Simulation summary

compound, space group, theory, E_f [eV atom⁻¹]
monoclinic Zn8S4Se3Te, Pm, DFT (PBE), -0.70